Computed values

tetragonal NbHf₂LuO₈ (I4̄); DFT (r2SCAN); energy of formation: -3.56 eV/atom